We ran r2SCAN meta-GGA on S_Rh at the RhAl(110)/α-quartz SiO2(0001) coincidence interface with O-terminated SiO2 (substituting for Rh 0.7 Å from the interface plane, one solute atom per 1.25 nm², matched at 10:6 surface cells, rotated by 0°, SiO2 strained by 0.9% and -1.1%) (remark: not checked against measurements; an idealized interface, with no sites tried inside the SiO2; the partner has distorted; the solute relaxes over 1 Å off that site) and found that its solute binding energy relative to a substitutional site in bulk RhAl, negative if bound is -4.48 eV.
When the reactant complex in the gas-phase reaction of MoOF4 with SiH3OH to give Mo(OSiH3)(OH)F4 (singlet; second reactant: a molecular model of a lone silanol, in its smallest model; surface modeled: silica) is calculated with ωB97X-D3(BJ), the entropy relative to the separated reactants at 298 K and 1 bar is -146.0 J/(mol K) and the Σq_Hirshfeld (atoms of reactant 1) is -0.13 e.
We ran ωB97M-V//ωB97X-D3(BJ) on the gas-phase ion-pair formation e⁻ + Hmmp → CH3OCHC(CH3)2OH⁺ + H⁻ + e⁻ (parent molecule: 1-methoxy-2-methyl-2-propanol) (remark: not checked against measurements) and found that its Eth (thermochemical, 0 K) is 9.56 eV.
We ran HSE06 on r²SCAN+rVV10 geometries on HfO2 (Pca2₁) (clamped to the polar phase's (101) plane at 0% biaxial strain, in its own lowest orientation) (remark: not checked against measurements) and found that its energy relative to the polar orthorhombic Pca2_1 film is 0.0 meV per formula unit.
We ran r²SCAN-D4//ωB97X-D3(BJ) on the gas-phase dissociative electron attachment e⁻ + LaH(NHMe)2 → La(NHMe)2⁻ + H (remark: not checked against measurements) and found that its Eth (thermochemical, 0 K) is 2.26 eV.
We ran RPA@PBEsol//r²SCAN+rVV10 on H2O on beta-Si3N4 (0001) having 6.0 NH2/nm² plus 6.0 NH/nm² (coverage 0.67 per nm², intact) (remark: not checked against measurements) and found that its energy of adsorption, negative when adsorption is favorable is -0.35 eV.
We ran HSE06 ΔSCF on r²SCAN+rVV10 geometries on an Al atom (in C2H6Al; bonded to 2 C, and to 2 O of the surface) of the adsorbed product of the step O-H* + AlMe3 → O-AlMe2* + CH4 on amorphous InGaZnO4 surface at a coverage of 6.9 OH per nm² (coverage 0.86 per nm²) (remark: its lab check passed, but had no case like this; one small patch, and a learned potential made the glass; the surface is metastable, as it has a lower form; its calibration, in a metal, may not carry over; the product may have lower forms) and found that its Al 2p3/2 XPS peak position on a binding-energy scale zeroed at the adsorbate-free surface's vacuum level and calibrated with one measured line is 77.46 eV.
When interstitial Ni in zinc-blende GaSb (F-43m) (in the growth that favours it most, with chemical potentials relative to the elements of -0.53 eV for Ni) is calculated with r²SCAN+rVV10 with HSE06 band edges (remark: an unsure finite-size correction; a lower state may be missing; not checked against measurements), the formation energy (charge +2, Fermi level at VBM) is 2.61 eV, the formation energy (charge 0, Fermi level at VBM) is 1.97 eV and the formation energy with the Fermi level at midgap is 1.97 eV.
We ran r²SCAN+rVV10 on perovskite (BaTiO3)_8 containing 3 substitutional Ca at Ba positions (one quasi-random cell, stress-free, space group Pmm2) (remark: not checked against measurements) and found that its ECoN(Ba) is 11.8, its maximum displacement of barium atoms from their ideal sites is 0.15 Å, its mean titanium–ligand distance is 1.937 Å, its minimum Ti bond distance d_min is 1.813 Å, its ECoN(Ti) is 5.3 and its maximum displacement of titanium atoms from their ideal sites is 0.23 Å.
When an ordered monolayer of the alkyne C20H38 (Si-H* + R-C≡CH → Si-CH=CHR*, R = octadecyl) on Si(111) with every atop Si site capped by one H atom is calculated with optB88-vdW on rev-vdW-DF2 geometries (remark: not checked against measurements; a small difference, which magnifies errors), the ΔE_rxn per additional molecule for a coverage change from 3.13 to 3.91 nm⁻² (exothermic if negative) is -4.6 eV and the ΔE_rxn per additional molecule for a coverage change from 3.91 to 5.21 nm⁻² (exothermic if negative) is -1.1 eV.
When SiHCl3* → SiHCl2* + Cl* on the Si-terminated CoSi2(111) surface is calculated with r²SCAN+rVV10//rev-vdW-DF2 (remark: not checked against measurements), the reaction energy at infinite separation of the adsorbed species is -0.96 eV.
We ran r²SCAN+rVV10 on pseudomorphic rhenium on silver (100) (remark: this method missed its lab check on wetting) and found that its formation energy per atom of monolayer 1 relative to the unstrained bulk metal (negative = wetting) is 3.04 eV, its per-atom energy of added monolayer 2 with the unstrained bulk metal as zero is -0.89 eV, its per-atom energy of added monolayer 3 with the unstrained bulk metal as zero is 0.78 eV, its γ(1 ML/substrate) − γ(bare substrate), with μ_metal = E_bulk is 5.86 J/m², its binding energy per atom of the first monolayer relative to free atoms (positive = bound) is 4.92 eV and its energy of the substrate-capped first monolayer relative to the uncapped overlayer, per film atom is -0.82 eV.